## Ba2CdSe3 (space group Pnma, no. 62)
Pollmann-Büttner model on r2SCAN+rVV10, with the ions' screening results
binding energy of the direct exciton with the ions' screening: 0.0335 eV
radius of the direct exciton with the ions' screening: 18.5 Å